Computed values

AlSi2C2N [Cmc21] was studied in r2SCAN meta-GGA, where its lightest principal electron mass equals 0.29 m0, its heaviest principal electron mass equals 0.53 m0, its interband spacing to the next-higher band at the electron band edge equals 0.00 eV, its minimum energy separation to the next conduction band for states near the CBM equals 0.00 eV, its magnitude of the exchange splitting of the conduction band edge equals 0.00 eV and its lowest hole effective mass in any crystal direction equals 0.43 m0.
ordered Cd0.5Zn0.5Se0.5S0.5 [P2221] was studied in r2SCAN meta-GGA, where its lightest principal electron mass equals 0.15 m0, its heaviest principal electron mass equals 0.16 m0, its interband spacing to the next-higher band at the electron band edge equals 1.81 eV, its minimum energy separation to the next conduction band for states near the CBM equals 1.73 eV, its magnitude of the exchange splitting of the conduction band edge equals 0.00 eV and its lowest hole effective mass in any crystal direction equals 0.62 m0.
Pb16HgZr15O48 [P1] was studied in a calculation of effective masses (r2SCAN on HSE06's structure, without spin-orbit coupling), where its lightest principal electron mass equals 8.25 m0, its m*_DOS,e equals 8.07 m0, its interband spacing to the next-higher band at the electron band edge equals 3.44 eV, its minimum energy separation to the next conduction band for states near the CBM equals 2.66 eV, its magnitude of the exchange splitting of the conduction band edge equals 0.00 eV and its mean hole effective mass mh* equals 1.08 m0.
Al4Ge3O12 [P21212] was studied in r2SCAN meta-GGA, where its lightest principal electron mass equals 0.39 m0, its heaviest principal electron mass equals 0.43 m0, its interband spacing to the next-higher band at the electron band edge equals 1.79 eV, its minimum energy separation to the next conduction band for states near the CBM equals 1.63 eV, its magnitude of the exchange splitting of the conduction band edge equals 0.00 eV and its lowest hole effective mass in any crystal direction equals 1.62 m0.
Within r2SCAN+U, InVI3 [Cmcm] is found to have a lightest principal electron mass of 3.39 m0, a heaviest principal electron mass of 10.18 m0, an interband spacing to the next-higher band at the electron band edge of 0.00 eV, a minimum energy separation to the next conduction band for states near the CBM of 0.00 eV, a magnitude of the exchange splitting of the conduction band edge of 0.00 eV and a lowest hole effective mass in any crystal direction of 2.43 m0.
MgBe3Te4 [Pmn21] was studied in r2SCAN+rVV10, where its lightest principal electron mass equals 0.18 m0, its heaviest principal electron mass equals 1.16 m0, its interband spacing to the next-higher band at the electron band edge equals 0.47 eV, its minimum energy separation to the next conduction band for states near the CBM equals 0.03 eV, its magnitude of the exchange splitting of the conduction band edge equals 0.00 eV and its lowest hole effective mass in any crystal direction equals 0.45 m0.
Within a calculation of effective masses (r2SCAN on HSE06's structure, without spin-orbit coupling), Mg10Ni5Sc4O21 [C2/m] is found to have a lightest principal electron mass of 37.77 m0, a m*_DOS,e of 18.06 m0, an interband spacing to the next-higher band at the electron band edge of 0.04 eV, a minimum energy separation to the next conduction band for states near the CBM of 0.00 eV, a magnitude of the exchange splitting of the conduction band edge of 0.00 eV and a mean hole effective mass mh* of 35.64 m0.
Within a calculation of effective masses (r2SCAN on HSE06's structure, without spin-orbit coupling), Li3Ga2N3 [P63mc] is found to have a lightest principal electron mass of 0.22 m0, a heaviest principal electron mass of 0.34 m0, a m*_DOS,e of 0.25 m0, an interband spacing to the next-higher band at the electron band edge of 0.62 eV, a minimum energy separation to the next conduction band for states near the CBM of 0.43 eV and a magnitude of the exchange splitting of the conduction band edge of 0.00 eV.
MgZnAl2GeTe3 [Pc] was studied in a calculation of effective masses (r2SCAN on HSE06's structure, without spin-orbit coupling), where its lightest principal electron mass equals 0.29 m0, its heaviest principal electron mass equals 0.52 m0, its m*_DOS,e equals 0.58 m0, its interband spacing to the next-higher band at the electron band edge equals 0.22 eV, its minimum energy separation to the next conduction band for states near the CBM equals 0.01 eV and its magnitude of the exchange splitting of the conduction band edge equals 0.00 eV.
BN [Fmm2] was studied in r2SCAN+rVV10, where its lightest principal electron mass equals 0.22 m0, its heaviest principal electron mass equals 2.25 m0, its magnitude of the exchange splitting of the conduction band edge equals 0.00 eV, its lowest hole effective mass in any crystal direction equals 0.67 m0, its hole effective mass in the heaviest direction equals 1.94 m0 and its depth of the highest opposite-spin valence state below the valence band maximum equals 0.00 eV.
Within a calculation of effective masses (r2SCAN on HSE06+D3's structure, without spin-orbit coupling), ordered In0.75Ga0.25N [I-42m] is found to have a lightest principal electron mass of 0.06 m0, a heaviest principal electron mass of 0.06 m0, a m*_DOS,e of 0.05 m0, an interband spacing to the next-higher band at the electron band edge of 3.04 eV, a minimum energy separation to the next conduction band for states near the CBM of 2.96 eV and a magnitude of the exchange splitting of the conduction band edge of 0.00 eV.
Within r2SCAN+U, HfV4O6 [Pnma] is found to have a lightest principal electron mass of 2.57 m0, a heaviest principal electron mass of 8.99 m0, an interband spacing to the next-higher band at the electron band edge of 0.04 eV, a minimum energy separation to the next conduction band for states near the CBM of 0.00 eV, a magnitude of the exchange splitting of the conduction band edge of 0.00 eV and a lowest hole effective mass in any crystal direction of 3.74 m0.